DFT results

* zinc-blende AlP: PBEsol electron effective mass 0.32 electron masses
* diamond cubic Sn: PBEsol lattice constant a 6.541 Å, density 5.636 g/cm³, mean distance to the nearest neighbour 2.832 Å, shortest distance from Sn to its first shell of neighbours 2.832 Å, longest distance from Sn to its first shell of neighbours 2.832 Å; vs experimental value: a = 6.49 Å (grey, 293 K), density = 5.75 g/cm³ (gray tin)
* D022 NbAl₃: PBEsol bulk modulus 134 GPa
* tetragonal HfSiTe (P4/nmm): r2SCAN density of states within about 0.2 eV of the Fermi level 0.178 states/eV per atom